{"formula": "Si/Cu(111) (single adatom)", "xc": "DFT (PBEsol)", "remark": "not checked against measurements", "adsorption energy from the free atom (negative if bound) [eV]": -4.309}
{"formula": "Ir/Mo(110) (single adatom)", "xc": "DFT (PBEsol)", "remark": "the same calculation in r2SCAN+rVV10 missed its lab check on metal adatoms", "adsorption energy from the free atom (negative if bound) [eV]": -8.156}
{"formula": "one Cu atom adsorbed on two Ru monolayers grown pseudomorphically on Rh(111)", "xc": "RPBE", "remark": "the same calculation in r2SCAN+rVV10 missed its lab check on metal adatoms; the added element's arrangement is assumed", "adsorption energy from the free atom (negative if bound) [eV]": -2.675}
{"formula": "individual Co adatom on Ru(0001) in the presence of 0.25 ML of coadsorbed C", "xc": "DFT (PBEsol)", "remark": "the same calculation in r2SCAN+rVV10 missed its lab check on metal adatoms; the added element's arrangement is assumed", "adsorption energy from the free atom (negative if bound) [eV]": -4.820}